Computed values

Task: estimate the PBEsol result for Pt<sub>2</sub>AgAu<sub>5</sub> [I4/mmm].
Answer: density of states N(E) averaged over approximately E<sub>F</sub> ± 0.4 eV 0.445 states/eV per atom

Task: estimate the rVV10 result for ordered Hf<sub>0.5</sub>Zr<sub>0.5</sub>S<sub>1.5</sub>Se<sub>0.5</sub> [Pm] (-1% uniaxial strain along [001]).
Answer: V/N 23.6 Å3/atom

Q: What does vdW-DF give for Cu5SnSi [P4/mmm]?
A: The V/N is 15.3 Å3/atom.

Q: What does r2SCAN give for Sr<sub>2</sub>Ag [Pnnm]?
A: The heat of formation is -0.15 eV atom⁻¹.

Q: What does PET-OMat-S (machine-learned potential) give for Li<sub>2</sub>AuH<sub>5</sub> [I4mm]?
A: The heat of formation is -0.13 eV atom⁻¹.

Task: estimate the r2SCAN+SOC result for Zr<sub>3</sub>N<sub>2</sub> [R-3m] (at 3 GPa).
Answer: V/N 14.3 Å3/atom

Task: estimate the r2SCAN+D3(BJ) result for In<sub>2</sub>SnSi<sub>3</sub>O<sub>11</sub> [P1].
Answer: ρ 4.255 g cm⁻³, avg. NN distance r<sub>NN</sub> 1.746 Å, lattice constant a 5.332 Å, b-axis lattice constant 5.333 Å, c-axis lattice parameter 9.344 Å and average distance from the In site to its 5 nearest neighbors 2.101 Å

Task: estimate the PBEsol+U result for Cu<sub>3</sub>Sc<sub>3</sub>SiSe<sub>8</sub> [P-4] (-1.2% biaxial strain in the (001) plane).
Answer: calculated smallest direct gap 1.831 eV

Q: What does N12 give for Sn<sub>3</sub>S<sub>4</sub>Te<sub>2</sub> [P-3m1]?
A: The density of states N(E) averaged over approximately E<sub>F</sub> ± 0.2 eV is 0.398 states/eV per atom.

Q: What does r2SCAN give for Ca<sub>2</sub>NI [P6<sub>3</sub>/mmc] (at 0.5 GPa)?
A: The calculated E<sub>g</sub> is 2.75 eV.

Task: estimate the DD-r2SCANH result for indium vanadate-V.
Answer: calculated E<sub>g</sub> 3.31 eV

Task: estimate the LDA result for TiMn<sub>2</sub>Ga [Fm-3m].
Answer: calculated E<sub>g</sub> 0.00 eV

Q: What does TM give for CuAg<sub>2</sub>In [I4/mmm]?
A: The V/N is 16.4 Å3/atom.

Q: What does PBEsol give for Sc2ZrPt3 [Immm]?
A: The incompressibility is 152 GPa.

Q: What does LDA give for CrTiAs<sub>2</sub> [P-3m1]?
A: The calculated E<sub>g</sub> is 0.00 eV.

Task: estimate the r2SCAN+rVV10 result for Hf<sub>2</sub>RhCu<sub>3</sub> [P4mm] (at 8 GPa).
Answer: calculated E<sub>g</sub> 0.00 eV